First-principles data

With rev-vdW-DF2, we obtain for the dissociation step *HCOOH → *HCO + *OH on O/Mo(110) with 6.2 O atoms per nm² already on the surface (1.12 nm² surface supercell) (remark: this method missed its lab check on clean surfaces' barriers; the layer rearranges into a higher form than its reference, and a lower one may exist; any barrier to entering the layer is left out) a transition-state energy referenced to the vapor-phase reactant of -0.97 eV. Calculations on CH₃CH(CH₃)OH* → CH₃C(CH₃)OH* + H* on Ru(0001) already carrying 2.9 × 10¹⁴ PF₃/cm² (1.02 nm² surface supercell) with rev-vdW-DF2 (remark: this method missed its lab check on clean surfaces' barriers; any barrier to entering the layer is left out) yield a transition-state energy referenced to the vapor-phase reactant of -0.27 eV. With optB88-vdW//rev-vdW-DF2, we obtain for the reaction (CH3)2NNH2* → CH3N(CH2)NH2* + H* on Rh(111) precovered with 6.0 Cl per nm² (1.01 nm² cell) (remark: the same calculation in rev-vdW-DF2 missed its lab check on clean surfaces' barriers; any barrier to entering the layer is left out) a transition-state energy referenced to the vapor-phase reactant of -0.90 eV.